First-principles data

r²SCAN run on Mg3AuN (space group Pm-3m) finished: wavelength at the reflectance minimum = 440 nm, reflectance R(λ_dip) = 25 %
r²SCAN run on BaRu2Ga2B (space group P4/mmm) finished: wavelength at the reflectance minimum = 560 nm, reflectance R(λ_dip) = 38 %
r²SCAN run on MoGa5 (space group R-3c) finished: wavelength at the reflectance minimum = 580 nm, reflectance R(λ_dip) = 52 %
r²SCAN run on Sr2Au3ZnGe4 (space group P-4m2) finished: wavelength at the reflectance minimum = 580 nm, reflectance R(λ_dip) = 43 %
r²SCAN run on Ag3Se2 (space group C2/m) finished: wavelength at the reflectance minimum = 740 nm, reflectance R(λ_dip) = 25 %
r²SCAN run on Y4Ru3Ga (space group P4/mmm) finished: wavelength at the reflectance minimum = 470 nm, reflectance R(λ_dip) = 41 %
r²SCAN run on Ti5WIr4 (space group P4/mmm) finished: wavelength at the reflectance minimum = 450 nm, reflectance R(λ_dip) = 49 %
r²SCAN run on CaZn6Ga6 (space group Immm) finished: wavelength at the reflectance minimum = 490 nm, reflectance R(λ_dip) = 78 %
r²SCAN run on Ti3Rh4Ga (space group Pmma) finished: wavelength at the reflectance minimum = 630 nm, reflectance R(λ_dip) = 46 %
r²SCAN run on YPt2Al2 (space group I4/mmm) finished: wavelength at the reflectance minimum = 400 nm, reflectance R(λ_dip) = 32 %
r²SCAN run on Ni7SbAs2 (space group I4/mmm) finished: wavelength at the reflectance minimum = 420 nm, reflectance R(λ_dip) = 36 %
r²SCAN run on ordered Mg0.25Zn0.75Ag (space group P4/mmm) finished: wavelength at the reflectance minimum = 540 nm, reflectance R(λ_dip) = 56 %